Computed values

tetragonal ordered Hf0.25Ti0.75N [P4/mmm, no. 123]
functional: PET-OMAD-S (machine-learned potential)
formation energy per atom: -1.94 eV per atom

tetragonal ordered ZnTe0.25Se0.5S0.25 [P-42m, no. 111]
functional: Stillinger-Weber (force field)
Hill shear modulus: 33.17 GPa
Hill-averaged Young's modulus: 86.84 GPa
maximum zone-centre phonon frequency ω_max of the modelled cell: 411.6 cm-1
alloy formation enthalpy from the P-43m parent compounds Zn4Se3S and Zn4Te3S: 16.65 meV/atom
VRH Poisson's ratio: 0.309
polycrystalline longitudinal elastic wave velocity v_l: 4.849 km/s

rhombohedral ScGaO3 [R3c, no. 161], Sn dopant on a Sc site, 25% Sn
functional: DFT-PBEsol
lattice parameter a: 5.222 angstrom
c-axis length: 13.74 angstrom
⟨d⟩ from the doped site to its 6 NNs: 2.212 angstrom
relative change in mean atomic volume: 2.323 %

SnGeSb4Te8 [Cm], sheet, 1 layer
functional: PBE+D3(BJ)
calculated minimum direct band gap: 0.401 eV